At the DFT-LDA level, a neutral Pd-on-Ge antisite (next to 4 Ni, 4 Pd and 1 Rh) in RhPdNi2Ge2 (P4mm) (24-atom cell) shows a mean density of states in a window of roughly ±0.4 eV centred on EF of 0.738 states/eV per atom.